Computed values

Compound	Symmetry	System	Method	Remark	Result
GeSi5N8	Pm	+0.75% biaxial strain in the (001) plane	GGA-PBE	-	cell parameter a 7.781 Å; lattice constant b 2.979 Å; unit-cell parameter c 7.729 Å; mass per unit volume 3.483 g/cm³; average nearest-neighbor distance 1.754 Å; d_min(N–first shell) 1.726 Å
HgBa2Ca2Cu3O8	P4/mmm	-	DFT-LDA	doubtful	density of states within about 0.4 eV of the Fermi energy 0.161 states/eV per atom
CoNi2Fe	I-4m2	-	GGA-PBEsol	-	heat of formation 0.0 eV atom⁻¹
MoTiSi	P3m1	-	GGA-PBE	-	calculated energy gap 0.0 eV
Ti3GeO8	Cm	-	TPSS	-	calculated E_g (direct) 2.731 eV
RuTiO4	P2_1/c	(010) biaxial strain, ε = +1%	MACE-MPA-0 (machine-learned potential)	-	energy relative to the unstrained structure 2.439 meV atom⁻¹; ⟨σ_∥⟩ (tension positive) 3.858 GPa
Na6AsBi	P-6m2	-	revPBE	doubtful: it includes the strain energy of another functional's geometry	heat of formation -0.4 eV atom⁻¹
titanium monosilicide	Cmmm	-	SCAN	-	density of states within about 0.2 eV of the Fermi energy 0.501 states/eV per atom